First-principles data

a substrate-free Hf$_{0.5}$Zr$_{0.5}$O$_2$ film 5 cation layers thick, cut parallel to the (101) plane of the tetragonal P42/nmc crystal (indices defined for lattice constants 3.6, 3.6, 5.2 Å, hafnium and zirconium occupying alternate planes, double-sided adsorption with 5 H$_2$O per side in a 45 Å² cell) was studied in r2SCAN+rVV10 (remark: the same calculation in HSE06 missed its lab check; some molecules are loosely bound and turn easily; sensitive to the arrangement of H; the k-mesh can miss a band edge), where its ionization energy from the bulk VBM at the surface with the higher vacuum level equals 6.26 eV and its E$_{vac}$ − E$_{VBM}$(bulk) on the side with the lower vacuum level equals 5.37 eV.

Within HSE06 on r2SCAN+rVV10 geometries, a nonpolar o-phase (Pbcn) HfO$_2$ (100) film with 6 layers of metal ions and vacuum on both sides (bare slab, lateral cell dimensions optimized, areas based on the original cut, indices in the 4.9 × 5.7 × 5.2 Å basis) (remark: this method missed its lab check; the k-mesh can miss a band edge) is found to have an E$_{vac}$ − E$_{VBM}$(bulk) averaged over both surfaces of 9.07 eV.

a free-standing (201) slab of antipolar orthorhombic (Pbca) ZrO$_2$ with 5 cation layers (orientation given in the axes of a 10.1 × 5.3 × 5.1 Å cell, both faces clean) was studied in one-shot HSE06 on r2SCAN+rVV10 orbitals and geometries (remark: this method missed its lab check; it may have no barrier to the lower form; only metastable; the k-mesh can miss a band edge), where its ionization energy from the bulk VBM at the surface with the higher vacuum level equals 7.73 eV and its E$_{vac}$ − E$_{VBM}$(bulk) on the side with the lower vacuum level equals 7.44 eV.

a free-standing (100) film of 6 cation layers cut from θ (C2/m) Al2O3 (indexed on a 11.8 × 2.9 × 5.6 Å cell, 2×1 cell, with 2 HCl taken up on each face per 33 Å² cell) was studied in one-shot HSE06 on r2SCAN+rVV10 orbitals and geometries (remark: not checked against measurements; some molecules are loosely bound and turn easily; sensitive to the arrangement of H; the k-mesh can miss a band edge), where its mean IE of the two faces equals 9.01 eV, its electron affinity referenced to the mean vacuum level of the two surfaces equals 3.38 eV and its computed VBM–CBM gap (counting any surface states) equals 5.6 eV.

a free-standing (101) film of 6 cation layers cut from tetragonal (P42/nmc) HfO2 (indexed on a 3.6 × 3.6 × 5.2 Å cell, bare, doped with 1 Ti for Hf per 45 Å² cell, dopants in the middle layers) was studied in one-shot HSE06 on r2SCAN+rVV10 orbitals and geometries (remark: not checked against measurements; the k-mesh can miss a band edge), where its mean IE of the two faces equals 7.88 eV, its electron affinity referenced to the mean vacuum level of the two surfaces equals 2.75 eV and its computed VBM–CBM gap (counting any surface states) equals 5.1 eV.

a free-standing (100) film of 6 cation layers cut from polar orthorhombic (Pca21) ZrO2 (polar axis c, 1×2 cell, bare, doped with 1 Sr for Zr and 1 O vacancy per 51 Å² cell, dopants in the middle layers) was studied in r2SCAN+rVV10 (remark: not checked against measurements; the doped film is only metastable; the k-mesh can miss a band edge), where its ionization energy of the surface with the higher vacuum level equals 7.58 eV, its surface ionization potential on the side where the vacuum level lies lower equals 7.08 eV, its electron affinity (EA) at the higher-vacuum-level face equals 4.03 eV, its electron affinity (EA) on the lower-vacuum-level side equals 3.52 eV and its computed VBM–CBM gap (counting any surface states) equals 3.6 eV.

Within r2SCAN+rVV10, an unsupported (100) nanosheet of 12 cation layers taken from cubic rock-salt AlN (Fm-3m) (without adsorbed species) (remark: not checked against measurements; the k-mesh can miss a band edge) is found to have a mean IE of the two faces of 4.89 eV, an electron affinity referenced to the mean vacuum level of the two surfaces of 1.11 eV and a computed VBM–CBM gap (counting any surface states) of 3.8 eV.

Within HSE06 on r2SCAN+rVV10 geometries, an isolated slab of 6 cation layers cleaved from bulk rutile TiO$_2$ (P42/mnm) along the (100) plane (bare slab subjected to a biaxial strain of -2%) (remark: not checked against measurements; the k-mesh can miss a band edge) is found to have a mean IE of the two faces of 8.82 eV, an electron affinity referenced to the mean vacuum level of the two surfaces of 4.99 eV and a computed VBM–CBM gap (counting any surface states) of 3.8 eV.

Within one-shot HSE06 on r2SCAN+rVV10 orbitals and geometries, a free-standing (01-11) film of 8 cation layers cut from hexagonal (P-3m1) La2O3 (indexed on a 3.9 × 3.9 × 6.1 Å cell, bare) (remark: this method missed its lab check; the k-mesh can miss a band edge) is found to have an E$_{vac}$ − E$_{VBM}$(bulk) averaged over both surfaces of 5.96 eV.

a free-standing HfO$_2$ slab (parent phase: polar orthorhombic Pca21, orientation: (001), cation layers: 6) (polar axis ∥ c, per 1×2 cell (52 Å²): 2 adsorbed OH⁻ (+P face), 2 adsorbed H⁺ (−P face), 1 Ce_Hf (outermost cation layer, +P face)) was studied in one-shot HSE06 on r2SCAN+rVV10 orbitals and geometries (remark: not checked against measurements; sensitive to the arrangement of H; the k-mesh can miss a band edge), where its ionisation energy of the positively polarised face equals 7.63 eV, its IP (P⁻ surface) equals 6.53 eV, its EA (positive polar face) equals 3.00 eV, its EA (negative polar face) equals 1.91 eV and its computed VBM–CBM gap (counting any surface states) equals 4.6 eV.

an isolated slab of 16 cation layers cleaved from bulk rutile GeO$_2$ (P42/mnm) along the (001) plane (without adsorbed species) was studied in one-shot HSE06 on r2SCAN+rVV10 orbitals and geometries (remark: not checked against measurements; the k-mesh can miss a band edge), where its mean IE of the two faces equals 8.06 eV, its electron affinity referenced to the mean vacuum level of the two surfaces equals 5.41 eV and its computed VBM–CBM gap (counting any surface states) equals 2.6 eV.

a free-standing (100) film of 3 cation layers cut from body-centred tetragonal (P42/mnm) GaN (orientation given in the axes of a 5.5 × 5.5 × 3.2 Å cell, both faces clean) was studied in one-shot HSE06 on r2SCAN+rVV10 orbitals and geometries (remark: not checked against measurements; the k-mesh can miss a band edge), where its mean IE of the two faces equals 6.36 eV, its electron affinity referenced to the mean vacuum level of the two surfaces equals 3.18 eV and its computed VBM–CBM gap (counting any surface states) equals 3.2 eV.

Within r2SCAN+rVV10, an unsupported (100) thin film of β-phase (C2/m) Ga$_2$O$_3$ with a thickness of 6 cation layers (bare slab, lateral cell dimensions optimized, areas based on the original cut, indices in the 12.2 × 3.0 × 5.8 Å basis) (remark: the same calculation in HSE06 missed its lab check; the k-mesh can miss a band edge) is found to have an E$_{vac}$ − E$_{VBM}$(bulk) averaged over both surfaces of 7.36 eV.